Simulation summary

## HfLaAs₂ [R3̄m, no. 166]
r2SCAN results
density of states at the Fermi level: 0.40 per eV per atom